Q: What does PBEsol give for C40 VSi2 (space group P6422) (-0.8% uniaxial strain along [11-20])?
A: The DOS within ~0.2 eV of E_F is 0.588 states/eV per atom, the E(ε) − E(0) is 1.002 meV atom⁻¹ and the longitudinal stress in uniaxial tension (+) or compression (−) is -3.063 GPa.

Task: estimate the LDA result for V₂O₂Se (space group No. 109) (pressurized to 4.5 GPa).
Answer: DOS within ~0.2 eV of E_F 0.878 states/eV per atom, degree of spin polarisation around E_F 37.29 % and largest atomic spin magnetic moment 1.373 Bohr magnetons

Task: estimate the PBEsol result for IrPt₃Si₄ (space group No. 6) (shear strain of +1.5% between the [001] and [010] directions).
Answer: DOS within ~0.2 eV of E_F 0.245 states/eV per atom

Q: What does PBE give for a two-dimensional crystal of Ti₃S₅Te (remark: doubtful)?
A: The DOS within ~0.2 eV of E_F is 0.273 states/eV per atom.

Task: estimate the PBEsol result for GeSi₃C₃Sn (space group No. 8) ((001) plane strained biaxially by +2.25%).
Answer: DOS within ~0.2 eV of E_F 0.112 states/eV per atom, E(ε) − E(0) 11.25 meV atom⁻¹ and average of the two in-plane principal stresses (tension taken as positive) 5.525 GPa

Task: estimate the r2SCAN+D3(BJ) result for InGaSe3 (space group R32) (remark: doubtful).
Answer: DOS within ~0.2 eV of E_F 0.015 states/eV per atom

Task: estimate the PBEsol result for Co₃Ir (space group No. 25).
Answer: DOS within ~0.2 eV of E_F 1.044 states/eV per atom, degree of spin polarisation around E_F -25.72 % and largest atomic spin magnetic moment 1.871 Bohr magnetons

Q: What does WC give for Sr2SnNbO6 (space group P4/mmm)?
A: The DOS within ~0.2 eV of E_F is 0.348 states/eV per atom.

Task: estimate the LAK result for W5Mo (space group Cmmm).
Answer: DOS within ~0.2 eV of E_F 0.375 states/eV per atom

Task: estimate the WC result for Hf₂ZrCN₂ (space group No. 44).
Answer: DOS within ~0.2 eV of E_F 0.265 states/eV per atom

Task: estimate the LDA result for GeTiCSn (space group No. 25) ((001) plane strained biaxially by -1%).
Answer: DOS within ~0.2 eV of E_F 0.577 states/eV per atom

Task: estimate the LDA result for Cu₂MnSn (space group No. 63) ((100) plane strained biaxially by -0.75%).
Answer: DOS within ~0.2 eV of E_F 0.481 states/eV per atom, degree of spin polarisation around E_F -27.21 % and largest atomic spin magnetic moment 3.818 Bohr magnetons
As measured, unstrained Cu2MnSn (Heusler, Fm-3m) has an ordered moment of 4.1 μB (for Mn).